DFT results

Task: estimate the r²SCAN ΔSCF on r²SCAN+rVV10 geometries result for a surface Cu atom (bonded to 9 Cu, and to Br of the adsorbate; level with the adsorbate-free surface's top heavy atom; one of 3 alike) beside adsorbed atomic Br on clean (111) surface of copper (1.14 nm⁻² coverage).
Answer: core-level Cu 2p3/2 binding energy (from the Fermi level, calibrated to one measured line) 932.60 eV, core-level Cu 2p3/2 binding-energy shift (relative to the substrate's own line) -0.20 eV, initial-state part of the Cu 2p3/2 shift (relative to the substrate's own line) -0.31 eV and final-state (screening) part of the Cu 2p3/2 shift (relative to the substrate's own line) 0.11 eV